DFT results

Q: What does PET-MAD-S 1.6 (machine-learned potential) give for MgAg2F8 (I422)?
A: The volume is 12.9 Å³/atom.

Task: estimate the DFT (PBEsol) result for Mg3Cd2BeSe6 (P3m1).
Answer: mean electron mass 0.15 m_e

Task: estimate the r2SCAN meta-GGA result for SrFeAl2 (P21/m).
Answer: calculated band gap 0.00 eV

Task: estimate the r2SCAN meta-GGA result for V5NiSi2 (P-4m2).
Answer: density 6.181 g/cm³, mean distance to the nearest neighbour 2.375 Å, lattice constant a 4.603 Å, lattice constant c 4.686 Å and mean distance from the Ni site to its 14 nearest neighbours 2.693 Å

Task: estimate the r2SCAN meta-GGA result for ordered MgGa0.5Al1.5O4 (R3m).
Answer: calculated smallest direct gap 4.295 eV

Task: estimate the DFT (PBEsol) result for TiCo7 (P-6m2) (+0.75% biaxial strain in the (0001) plane) (remark: doubtful).
Answer: strain normal to the (0001) plane -0.453 %

Q: What does DFT (PBEsol) give for ordered Mg0.4Cd0.6S0.2Se0.8 (Imm2)?
A: The mean electron mass is 0.13 m_e.

Task: estimate the rVV10 result for Co3AuAl4 (P3m1).
Answer: volume 14.2 Å³/atom